Simulation summary

Crystal & Case & Theory & Remark & Result \\
\hline
Si(100)-(2×1), with one H on each dimer atom & etch step (*Si)2(*SiH)Si• + SF6(g) → (*Si)2(*SiH)SiF + SF5(g) (the dangling bond taking F from SF6), 1.18 nm² cell & HSE06-D3(BJ)//r²SCAN+rVV10 & not checked against measurements & ΔE$_{ads}$ prior to reaction (< 0 when bound) -0.24 eV; reaction energy from separated reactants to separated products -1.36 eV; energy change on forming the adsorbed products from the separated reactants -1.63 eV; desorption energy of the gas-phase product 0.27 eV \\
SiO$_2$(101) (α-cristobalite, 4.9 single silanols/nm²) & reaction O-H* + SiI4 → O-SiI3* + HI (first ligand exchange), A$_{cell}$ = 1.63 nm² & rev-vdW-DF2//r²SCAN+rVV10 & not checked against measurements & ΔE$_{ads}$ of the pre-reaction complex (negative when bound) -0.60 eV; reaction energy from separated reactants to separated products -0.37 eV; ΔE from infinitely separated reactants to infinitely separated products for the best of the sites tested -0.59 eV; pre-desorption reaction energy E$_{rxn}$ (vs. separated reactants) -0.78 eV; gaseous product desorption energy 0.41 eV \\
amorphous Si3N4 with 4.3 NH2 and 4.3 NH per nm² & etch step (*N)3SiF + HF(g) → (*N)2SiF2 + *NH (HF breaking the Si-N back bond), at the Si that starts bonded to F at 1.61, N at 1.74, N at 1.74 and N at 1.75 Å, whose 1.75 Å bond breaks, 1.16 nm² cell & rev-vdW-DF2//r²SCAN+rVV10 & not checked against measurements; a proton is already shared or passed in the adsorbed state; one patch of a glass that a learned potential made; one site of one small amorphous model; the surface is metastable, as it has a lower form & ΔE$_{ads}$ prior to reaction (< 0 when bound) -0.86 eV \\
Ge(100)-(2×1), with one OH and one H on each dimer, and every OH on the same side of the row & reaction O-H* + MgCp2 → O-Mg(C5H5)* + CpH (first ligand exchange), 1.28 nm² cell & HSE06-D3(BJ)//r²SCAN+rVV10 & not checked against measurements & adsorption energy of the reactant before it reacts (negative values mean binding) -1.15 eV; reaction energy from separated reactants to separated products -0.64 eV; E$_{rxn}$ at the most stable site found (separated products vs. separated reactants) -0.77 eV; pre-desorption reaction energy, from separated reactants to adsorbed products -0.98 eV; product desorption energy 0.34 eV \\
amorphous Al2O3 with 7.2 OH per nm² & reaction O-H* + AlMe3 → O-AlMe2* + CH4 (first ligand exchange), 1.11 nm² cell & RPBE//r²SCAN+rVV10 & not checked against measurements; one patch of a glass that a learned potential made & adsorption energy of the reactant before it reacts (negative values mean binding) -0.73 eV; reaction energy from separated reactants to separated products -2.28 eV; pre-desorption reaction energy, from separated reactants to adsorbed products -2.17 eV; product desorption energy -0.11 eV \\